First-principles data

| Compound | Space group | Functional | ΔH_f [eV atom⁻¹] |
|---|---|---|---|
| HfSiCSn | Pmm2, no. 25 | PBEsol | 0.56 |